Compound & Space group & System & Theory & Calculated largest spacing between adjacent energy levels near the Fermi level [eV] & Calculated electronic gap between occupied and empty levels [eV] \\
\hline
ordered In₀.₇₅Ga₀.₂₅Se₀.₇₅S₀.₂₅ & No. 156 & neutral gallium vacancy defect, 32-atom supercell & DFT-r2SCAN & 0.536 & 0.000 \\